Formula  Symmetry  Functional  Remark  net spin moment [μB/atom]
CdAsP  Pna2_1, no. 33  HSEsol  -  0.00
monoclinic perovskite bismuth scandate  -  HSE06  -  0.00
Sc3ZrN4  Cmmm, no. 65  r2SCAN  -  0.00
NaAlSe2  I4/mcm, no. 140  r2SCAN  -  0.00
GeSe2  I-42d  HSE06  -  0.00
ordered AlAs0.5P0.5  R3m, no. 160  r2SCAN  -  0.00
PbTm2S4  Pnma, no. 62  HSE06  4f moments left out  0.00
Sc4RuAl3  Im-3m, no. 229  r2SCAN  -  0.00
Mg2Ge2As3P  C2  r2SCAN+rVV10  -  0.00
Li4ScPd3  Immm, no. 71  r2SCAN  -  0.00
CuBe2GaTe4  I-42m  r2SCANh  -  0.00
silver thiophosphate  Pmn2_1, no. 31  r2SCAN+rVV10  -  0.00